Computed values

ZrCo₄Cu (F-43m) | LDA | magnetic moment per atom: 0.60 μB/atom